Within r²SCAN on HSE06 geometries, a N self-interstitial paired with Al-site Sc in Al1 N1 (charge +1, spin 1, about Cs symmetry, nucleus: N with 1 N at 1.26 Å, 2 Al at 1.91 Å and 1 Sc at 2.44 Å, part of the defect, 1.26 Å from the atom with the most spin) is found to have a CQ(¹⁴N) of -1.43 MHz and a spin-up minus spin-down electron count in the atom's Voronoi cell of 0.681 electrons.